Compound & Case & Functional & Remark & Result \\
\hline
BAs (space group F-43m) doped with Sn to 2.3×10²¹ cm⁻³ (6.25% substitution of B) & periodic charge-neutral doping, pristine r2SCAN lattice constants, SOC not included & HSE06 on r2SCAN geometries & this method missed its lab check; the Fermi level is uncertain & height of the Fermi level above the valence band top 1.993 eV \\
substitutionally Ga-doped MgZnO2 (Pmc21, 12.5% of Mg sites, 2.6×10²¹ cm⁻³) & ordered alloy, neutral dopants in a periodic supercell, undoped r2SCAN lattice parameters, without SOC & TASK on r2SCAN geometries & the same calculation in HSE06 missed its lab check & height of the Fermi level above the valence band top 4.875 eV; optical band gap widening 1.123 eV; electron effective mass from the plasma frequency 0.602 mₑ; intraband plasma frequency 2.46 eV \\
Si3Ge (P-4m2) with Sb on 1.56% of the Ge sites (1.9×10²⁰ cm⁻³) & ordered alloy, periodic array of neutral dopants, at the undoped r2SCAN lattice, no spin-orbit coupling & TASK on r2SCAN geometries & the same calculation in HSE06 missed its lab check; the sampled k-points may miss some valleys & height of the Fermi level above the valence band top 0.992 eV; electron effective mass from the plasma frequency 0.442 mₑ; intraband plasma frequency 0.767 eV \\